When a sheet of HfZrTi2Se8 (+0.5% uniaxial strain in its plane, at right angles to a shortest lattice vector) is calculated with MS2, the ionization potential (IP) is 5.54 eV.

We ran WC on a 2D slab of Ga₂InSe₂Te (uniaxial strain εyy = +3%, y in-plane and ⊥ shortest lattice vector) (remark: doubtful) and found that its ionization potential (IP) is 5.17 eV.

We ran rSCAN on a 2D slab of S₄SeSn₃Te (remark: doubtful) and found that its ionization potential (IP) is 6.40 eV.

We ran r2SCAN meta-GGA on a 2D slab of AuF (fixed TlF cell) and found that its ionization potential (IP) is 7.27 eV.